Simulation summary

Compound  Symmetry  System  Method  Remark  Result
hydroxylated m-ZrO2(-111) at a bridging OH coverage of 4.5 nm⁻²  -  surface O atom (bonded to H and Zr; accepting an H bond from O; 0.4 Å above the adsorbate-free surface's top heavy atom) beside intact adsorbed acetic acid, at a coverage of 0.75/nm²  r²SCAN on r²SCAN+rVV10 geometries  at best metastable, as a reacted form is lower; a bond of the surface opens  Bader charge of O (ground state) -1.27 e; Bader charge of O (with the core hole, counting its charge) -0.82 e
m-HfO2  -  Hf-site Au, net charge -3 e  r²SCAN  -  Bader charge of O (one atom 2.0 Å from the defect's centre) -1.16 e; Bader charge of O (one atom 2.2 Å from the defect's centre) -1.14 e; Bader charge of O (one atom 2.4 Å from the defect's centre) -1.29 e; Bader charge of O (one atom 2.5 Å from the defect's centre) -1.23 e; Bader charge of O (mean over 2 atoms 2.8 Å from the defect's centre) -1.29 e; Bader charge of O (one atom 2.9 Å from the defect's centre) -1.31 e
silicon (100) surface in the 2×1 reconstruction with one fluorine atom bonded to each dimer atom  -  O atom (in CO; bonded to C) of reacted CO (inserted into a surface Si-Si bond), at a coverage of 0.85/nm²  r²SCAN on r²SCAN+rVV10 geometries  other products may be lower  Bader charge of O (ground state) -1.04 e
clean h-La2O3(0001) surface  -  surface O atom (bonded to La, and to Mo of the adsorbate; 1.8 Å above the adsorbate-free surface's top heavy atom) beside the adsorbed product of the step MoO2Cl2 → MoO2Cl* + Cl*, at a coverage of 0.83/nm²  r²SCAN on r²SCAN+rVV10 geometries  the product may have lower forms; a little less sure, as it converged slowly  Bader charge of O (with the core hole, counting its charge) -0.65 e
clean α-Al2O3(0001) surface  -  surface O atom (bonded to 3 Al, and to Si of the adsorbate; 0.2 Å below the adsorbate-free surface's top heavy atom) beside reacted SiH2Cl2 (split into SiH2 (on O) and 2 × Cl (on Al)), at a coverage of 0.73/nm²  r²SCAN on r²SCAN+rVV10 geometries  other products may be lower  Bader charge of O (ground state) -1.67 e; Bader charge of O (with the core hole, counting its charge) -0.97 e
α-cristobalite SiO2(101) slab with single (Q3) silanols at a coverage of 4.9 nm⁻²  -  surface O atom (bonded to Si, and to Ti of the adsorbate; 0.1 Å below the adsorbate-free surface's top heavy atom) beside reacted Ti(NEtMe)4 (turned into C12H33N4Ti (with H from the slab, on O)), at a coverage of 0.61/nm²  r²SCAN on r²SCAN+rVV10 geometries  other products may be lower  Bader charge of O (ground state) -1.50 e; Bader charge of O (with the core hole, counting its charge) -0.86 e
gaseous tricarbonyl(nitrosyl)cobalt (Co(CO)3(NO))  -  O atom (bonded to N), isolated molecular species  r²SCAN on r²SCAN+rVV10 geometries  -  Bader charge of O (ground state) -0.48 e; Bader charge of O (with the core hole, counting its charge) -0.38 e
cubic O3Sc2  Ia-3  complex of O-site N and the O vacancy, charge -1, atom: O with 4 Sc at 2.06 to 2.17 Å, 2.8 Å from the defect  r²SCAN  leaves out electrons in basins with no nucleus  Bader charge of O (ground state) -1.38 e; change in the Bader charge of O (from the perfect crystal) 0.00 e
Si0.5Ge0.5(100)-(2×1):H with one H per dimer atom  -  O atom (in C2H5O2; bonded to C, and to Si of the surface) of reacted acetic acid (turned into C2H5O2 (with H from the slab, on Si)), at a coverage of 0.82/nm²  r²SCAN on r²SCAN+rVV10 geometries  one random arrangement of the alloy; other products may be lower  Bader charge of O (ground state) -1.40 e; Bader charge of O (with the core hole, counting its charge) -0.81 e; adsorbate's gain of Bader electrons with the core hole (which overstates the charge transfer) 0.21
p(2×1)-O/Mo(110) (0.5 ML, threefold hollow)  -  O atom (bonded to C, and to 2 Mo of the surface; O-C 1.19 Å, O-surface Mo 2.40 to 2.56 Å) of intact adsorbed Mo(CO)6, at a coverage of 0.89/nm²  r²SCAN on r²SCAN+rVV10 geometries  at best metastable, as a reacted form is lower  Bader charge of O (ground state) -1.24 e; Bader charge of O (with the core hole, counting its charge) -0.80 e; adsorbate's gain of Bader electrons with the core hole (which overstates the charge transfer) 0.68
GaInO4Zn  P2/m  complex of Ga-site Al and the Ga vacancy, Ga/Zn row ordering, q = -3  r²SCAN  -  Bader charge of O (one atom 3.1 Å from the defect's centre) -1.29 e; Bader charge of O (one atom 3.4 Å from the defect's centre) -1.44 e; Bader charge of Ga (one atom 3.4 Å from the defect's centre) 1.92 e; Bader charge of Ga (one atom 3.5 Å from the defect's centre) 1.91 e; Bader charge of O (one atom 3.7 Å from the defect's centre) -1.27 e; Bader charge of Zn (one atom 4.2 Å from the defect's centre) 1.34 e
IrSi  Pnma  O migration by the interstitial mechanism, at the highest saddle for diffusion along [010], O next to 3 Si and 1 Ir, host Si displaced off the lattice sites  r²SCAN  -  Bader charge of O -1.60 e; Bader volume of O 9.8 Å³